Calculated properties

crystal	space group	functional	remark	magnetic moment [μB/atom]
tetragonal MoPdCu2Te4	P-42m	DFT (r2SCAN)	-	0.00
Hf3C2S	P63/mmc	DFT (r2SCAN)	-	0.00
trigonal Hg2PbS2O6F8	P-3	HSE06+D3	-	0.00
tetragonal YRbTe4	P4/nbm	r2SCAN+rVV10	-	0.00
orthorhombic SnPb3O8	Immm	DFT (r2SCAN)	-	0.00
tetragonal La5Ba2As3S4	I4/mmm	DFT (r2SCAN)	-	0.00
rhombohedral Ag3F4	R-3m	r2SCAN+rVV10	the magnetic order is undecided	0.10
orthorhombic BiMg2RbTe	Pnma	HSE06+D3	-	0.00
Sc4TaC4	C2/m	DFT (r2SCAN)	the magnetic order is undecided	0.11
Mg3Pd20Si6	Fm-3m	DFT (r2SCAN)	-	0.00
trigonal BiIF2	P3m1	DFT (r2SCAN)	-	0.00
YZr4O9	P1	r2SCAN+rVV10	the magnetic order is undecided	0.07
orthorhombic Ir6Nd2La	Imma	DFT (r2SCAN)	4f moments left out	0.00
rhombohedral Bi24Pd7RhBa	R3	r2SCAN+rVV10	-	0.00
triclinic Nb8Ca7BaF48	P1	DFT (r2SCAN)	the magnetic order is undecided	0.12
trigonal Al2NbTi3	P-3m1	DFT (r2SCAN)	the magnetic order is undecided	0.02